Simulation summary

Ge dangling bond back-bonded to three Ge atoms near the HfO2/Ge(001) interface, 0.7 Å into the Ge from interface 2, the lower (001) face of Ge against HfO2, total charge 0, reaction: Ge-H + HF → Ge-F + H2 by r²SCAN+rVV10 (remark: one path at one site in one model; an end point may not be fully relaxed; the path dips below its start; not checked against measurements) -> initial-state energy relative to the isolated neutral passivated site and gas-phase HF -0.96 eV
a Si dangling bond (backed by one Ge, one O and one Si) near the interface of SiO2 on Si0.5Ge0.5(001) strained to Si, 0.7 Å into the Si0.5Ge0.5 from interface 2, total charge 0, reaction: Si-H + HF → Si-F + H2 by r²SCAN+rVV10 (remark: one path at one site in one model; not checked against measurements) -> initial-state energy relative to the isolated neutral passivated site and gas-phase HF -0.17 eV, transition-state energy E_TS referenced to the isolated neutral passivated dangling bond and HF(g) 1.02 eV, reaction energy from isolated reactants to isolated products -1.18 eV
Si dangling bond back-bonded to three C atoms near the SiO2/4H-SiC(11-20) interface, 0.8 Å into the 4H-SiC from interface 1, total charge 0, reaction: Si-H + HF → Si-F + H2 by r²SCAN+rVV10 (remark: one path at one site in one model; not checked against measurements) -> initial-state energy relative to the isolated neutral passivated site and gas-phase HF -0.41 eV, transition-state energy E_TS referenced to the isolated neutral passivated dangling bond and HF(g) 1.54 eV, E_FS relative to isolated neutral passivated site + HF(g) 0.13 eV, reaction energy from isolated reactants to isolated products -1.30 eV
Ge dangling bond with two Ge and one Si back-bond near the SiO2/Si0.25Ge0.75(001) interface, the Si0.25Ge0.75 relaxed, 0.5 Å into the Si0.25Ge0.75 from interface 2, total charge 0, reaction: Ge-H + HF → Ge-F + H2 by r²SCAN+rVV10 (remark: one path at one site in one model; not checked against measurements) -> initial-state energy relative to the isolated neutral passivated site and gas-phase HF -0.33 eV, transition-state energy E_TS referenced to the isolated neutral passivated dangling bond and HF(g) 1.25 eV, reaction energy from isolated reactants to isolated products -0.38 eV
threefold-coordinated Ga atom with one dangling bond and three N neighbours, near the interface between SiO2 and the polar faces of Al0.25Ga0.75N, 0.6 Å into the Al0.25Ga0.75N from interface 1, the metal face, (0001), of Al0.25Ga0.75N against SiO2, total charge 0, reaction: among the atoms of Ga-H + HF, a step that breaks Ga-H and F-H and forms Al-F and H-H by DFT-HSE06 (remark: one path at one site in one model; an end point may not be fully relaxed; the path dips below its start; not checked against measurements) -> initial-state energy relative to the isolated neutral passivated site and gas-phase HF -0.47 eV